## hexagonal lanthanum oxide in P-3m1, nickel at the lanthanum position, charge -2, spin 1/2, about C1 symmetry, nucleus: Ni with 3 O at 1.94 to 2.10 Å and 2 La at 3.00 to 3.02 Å, part of the defect and with the most spin
DD-PBE0 on HSE06 geometries results
remark: not checked against measurements
NQCC of ⁶¹Ni: 48.9 MHz

## antiferrodistortive strontium titanate, iridium at the titanium position, charge +1, spin 1, about C1 symmetry, nucleus: Ti with 6 O at 1.86 to 2.11 Å, 3.99 Å from the atom with the most spin, mean of 2 alike
PBEsol on HSE06 geometries results
remark: not checked against measurements; some of the distortion may be the host's own
C_Q(⁴⁷Ti): 17.3 MHz

## the product complex of the gas-phase protolysis Ir(CH3O)2F4 + CH3OH → Ir(CH3O)3F3 + HF, quartet
ωB97M-V//ωB97X-D3(BJ) results
remark: not checked against measurements; strong spin-orbit coupling is left out
relative enthalpy at 298 K (vs. separated reactants): -63.7 kJ/mol

## amorphous ternary oxide containing gallium and zinc in a mole ratio of 1 to 2, 48 Zn atoms, pristine structure from quench run 5
LAK on r2SCAN geometries results
remark: such values missed their lab check; a learned potential made the glass
overall mean magnitude of the ⁶⁷Zn NMR quadrupolar coupling C_Q: 26.2 MHz
mean zinc-67 quadrupolar coupling magnitude C_Q for the 3 atoms with 3 oxygen nearest neighbours: 54.8 MHz
mean zinc-67 quadrupolar coupling magnitude C_Q for the 43 atoms with 4 oxygen nearest neighbours: 24.3 MHz

## Si (silicon), complex of a nickel interstitial and selenium on a lattice site, M_tot = 0 μ_B at q = +2, M_tot = 1 μ_B at q = +1
DD-r2SCAN + one-dimensional multiphonon theory with HSE06 coupling results
remark: such values missed their lab check badly, and real capture can be far faster
hole trapping cross-section at room temperature, direct multiphonon mechanism, trap charge +1 before capture: 1.5e-24 cm²

## fluorinated m-ZrO2(-111) with 18.0 F/nm², reaction ZrBr2* + 2 F* → Zr vacancy + ZrF2Br2(g) at a top Zr atom (originally bonded to 6 F; already out on the surface, 6.4 Å from its lattice site), reconstructed surface, 1.33 nm² cell
HSE06-D3(BJ)//r2SCAN+rVV10 results
remark: not checked against measurements; the surface has many rebuilt forms, and lower ones may exist; the surface is metastable, as it has a lower form
energy to desorb the etch product: 2.62 eV

## Ti substituting for Co at the coincidence interface of Si-terminated CoSi2(111) with β-Si3N4(0001), one solute atom per 0.49 nm², matched at 4:1 surface cells, rotated by 0°, Si3N4 strained by -1.2% and -1.2%
RPBE results
remark: not checked against measurements; an idealized interface, with no sites tried inside the Si3N4; depends on the coverage, as the cell is narrow
segregation energy from its most stable form, off the lattice sites beside an empty Co site, in bulk CoSi2 (negative if bound) (most stable site): -0.46 eV

## Sn-doped monoclinic HfO2 (P21/c) with 6.25% of cation sites substituted, polar-phase (001) in-plane lattice, ε_∥ = 0%, this phase in its lowest-energy epitaxial orientation, single quasirandom Hf30Sn2O64 supercell
r2SCAN+rVV10 results
average Bader charge per Sn atom: 2.61 e
average Bader charge per Hf atom: 2.72 e
average Bader charge per O atom: -1.36 e

## bare InP(110), etch step *InF + HF(g) → *InF-F + H (on 1 P), where F is shared with In (HF splitting its H-F bond; once the site has reacted with 1 HF), 1.47 nm² cell
transition-state theory on r2SCAN+rVV10 results
remark: not checked against measurements; a barrierless path may exist; a higher saddle may lie on the way; a lower path may exist
log10 of the surface reaction rate constant in s⁻¹ at 25 °C, from the adsorbed state: 2.7
log10 of the surface reaction rate constant in s⁻¹ at 250 °C, from the adsorbed state: 7.4
log10 of the surface reaction rate constant in s⁻¹ at 600 °C, from the adsorbed state: 10.0

## a 6-atom W cluster on hydroxylated monoclinic HfO2(-111), with 2.3 terminal OH and 2.3 bridging OH per nm², lowest form found, unreacted with the surface
HSE06+D3(BJ)//r2SCAN+rVV10 results
remark: the same calculation in r2SCAN+rVV10 missed its lab check; rests on an intact structure that is metastable against reacting with the surface; a lower structure may have been missed
energy released per atom when isolated adatoms aggregate into the cluster (positive if exothermic): 2.82 eV
mean adsorption energy per atom relative to free atoms (positive = exothermic): 5.16 eV
fragmentation energy into adsorbed clusters of 4 and 2 atoms: 5.02 eV

## interstitial H near the Al2O3–InAs(001) interface (In-terminated InAs), 2.0 Å into the InAs from interface 2, the lower cation-terminated (001) face of InAs against Al2O3, bonded to 1 As at charge +1, bonded to 1 In at charge -1, Fermi level at the VBM of InAs, against H2 molecules
HISS results
remark: one site in one model; not checked against measurements
formation energy (q = 0): 0.90 eV
formation energy (q = -1): 1.41 eV

## clean Cu(100), ordered monolayer of the amine C6H7N (R-NH2 → RNH2*, R = phenyl), areal density 3.94 nm⁻², 2-molecule supercell
r2SCAN+rVV10 on rev-vdW-DF2 geometries results
remark: not checked against measurements
work function of the bare surface: 4.66 eV

## bilayer of GaSe-type Ga2SSe (S-Ga-Ga-Se from the bottom) on ZrS2 in AbC BccB stacking, atomic planes listed from the bottom, A/B/C for anions, layers strained to share one in-plane unit cell
DFT-LDA results
remark: not checked against measurements
computed band-gap energy: 0.67 eV

## SbCl2(py)⁺/Cl⁻ ion pair formed from gas-phase SbCl3(py) by electron impact, e⁻ + SbCl3(py) → SbCl2(py)⁺ + Cl⁻ + e⁻, py: pyridine
B2GP-PLYP-D3(BJ)//ωB97X-D3(BJ) results
remark: not checked against measurements
thermochemical onset at 0 K: 5.81 eV

## cubic Mo3Si (trimolybdenum silicide) in Pm-3n, sodium at the silicon position
PBEsol on r2SCAN geometries results
remark: not checked against measurements
dissolution energy of Na with elemental bulk Na and Si as reference states: 4.98 eV

## second intermediate in the aqueous cleavage of the Si-N bond of Si(NH2)3-NH2 (a cluster model of silicon nitride) by acid hydrolysis with H3O⁺, 1 further explicit water, etchant at 1 mol/L, associative path; at this point: adduct
B3LYP-D4/C-PCM results
interatomic distance r(Si-N) for the bond to the departing group: 1.981 Å
silicon–oxygen distance in the new bond: 1.676 Å
∠(new ligand–central atom–leaving group): 92 deg

## ζ-niobium pentoxide, iron interstitial
DD-RSH-CAM results
remark: a lower state may be missing; a further charge may be stable; the carriers may be the host's own; a charge may not be stable; this method missed its lab check
max. stable charge state q: 6 e

## Lu + Ta system (two neutral atoms in free space), Φ = V/V_C, with V_C the bare-nucleus Coulomb repulsion, lowest electronic state found
scalar-relativistic r2SCAN results
remark: not checked against measurements; lacks spin-orbit coupling, which matters here
screening function χ at an internuclear separation of 1.8 Å: 8.59e-05
screening function χ at an internuclear separation of 2 Å: -1.39e-06
screening function χ at an internuclear separation of 2.2 Å: -3.91e-05

## As in place of one Ti atom 0.2 Å below the Si/Ti-terminated Ti5Si3(0001) surface
r2SCAN+rVV10 on rescaled rev-vdW-DF2 geometries results
remark: the same calculation in rev-vdW-DF2 missed its lab check on pure metals; the slab may have a lower magnetic state; a whole plane shifted sideways, so it may depend on the slab's size
As-on-Ti defect formation energy E_f (chemical potentials: gas-phase AsH3 − 3/2 H2 for As, elemental solid for Ti): -0.54 eV
E_seg (vs. equivalent site 5.1 Å deep, negative when this site is preferred): -1.83 eV

## coherent, periodic (001) multilayer of perovskite-phase BaTiO3 and BaSnO3, 3/1 layers, free-standing relaxed cell, Amm2 space group
r2SCAN+rVV10 results
remark: not checked against measurements
⟨Ba–X⟩ bond length: 2.853 Å
d_min of Ba bonds: 2.771 Å
effective coordination number of Ba: 11.9
maximum displacement of barium atoms from their ideal sites: 0.11 Å
⟨Ti–X⟩ bond length: 1.941 Å
d_min of Ti bonds: 1.852 Å

## amorphous HfO2 on monolayer WS2, O atom (bonded to 4 Hf at 2.09 to 2.69 Å; 2.7 Å from the defect's centre; 3.4 Å into the amorphous HfO2 from the interface) at an O dangling bond (backed by one Hf) (charge -1; 2.0 Å into the amorphous HfO2 from the interface) in a stack
HSE06 ΔSCF on HSE06+D3(BJ) geometries results
remark: atoms' shifts narrowly missed their lab check; one small model of the interface
ΔE_B(O 1s) referenced to the average line position inside the a-HfO2 layer without the defect: -0.57 eV

## (110)-oriented GaP surface, otherwise free of adsorbates, reaction C2H5* + H* → C2H6(g) (recombinative desorption) at two bonded surface atoms (Ga-C2H5 and P-H), A_cell = 1.25 nm²
r2SCAN+rVV10 results
remark: its k-points omit Γ, so the gap may be too wide
highest occupied orbital energy E_HOMO of the unreacted slab (vacuum level at zero): -5.57 eV
E_LUMO − E_vac of the slab before reaction: -3.68 eV
ε_HOMO of the product slab relative to the vacuum level after removal of any volatile product: -5.79 eV

## OH adsorbed on Ir(111) precovered with 3.1 acac per nm², 1.61 nm² cell, acac: acetylacetonate
RPBE//rev-vdW-DF2 results
remark: the same calculation in rev-vdW-DF2 missed its lab check on clean surfaces; the layer rearranges into a lower form than its reference; an adsorbed state may be short-lived; the layer has a lower arrangement that the search missed; the search may have missed a lower arrangement of the layer
energy of formation from H2O(g) and H2(g): 0.88 eV

## β-Si3N4(0001) (NH2: 6.0 nm⁻², NH: 6.0 nm⁻²), band of the antisymmetric N-H stretch of NH2 bonded to Si (one mode per cell) at the reacting site before the step N-H* + N-Hf(NH2)3* → (N)2Hf(NH2)2* + NH3 (earlier: HfCl4 binds at N-H and loses Cl as HCl, then NH3 replaces the grafted group's Cl with NH2, releasing HCl (three times)), 1.5 nm² per periodic cell
DFT (PBEsol) results
remark: such values missed their lab check in r2SCAN+rVV10
ν̃_harm: 3495 cm⁻¹